Crystal; Space group; System; lab value; Functional; Result
silicon; C2/m, No. 12; +3.6% biaxial strain in the (010) plane; unstrained Si (diamond structure, Fd-3m): smallest direct gap = 3.35 eV (at Gamma point); rSCAN; theoretical minimum direct energy gap 1.092 eV
AuAgW₁₆; C2/m, No. 12; -; -; PET-MAD-S 1.6 (machine-learned potential); bulk modulus B0 238 GPa
C₆H₁₂AgN₂O₈; P-1, No. 2; -; -; DFT (LDA); theoretical VBM–CBM gap 0.00 eV
Pt2PdFe3; P3m1; -; -; HSE12; average volume per atom 14.2 Å3/atom